compound & space group & method & DOS within ~0.4 eV of EF [states/eV per atom] \\
\hline
trigonal Pd3Au4AgSn8 & P-3m1, no. 164 & DFT (PBEsol) & 0.370 \\